Q: What does GGA-PBEsol give for a Sn atom occupying a C lattice site in 4H-SiC in P6₃mc, hexagonal (polytype 4H, h site of the C sublattice, defect charge +2) (remark: rough, as its electronic state depends on the k-points)?
A: The minimum tin–silicon separation r_min is 2.30 angstrom and the Sn–Si distance (2nd to 4th nearest Si atoms) is 2.35 angstrom.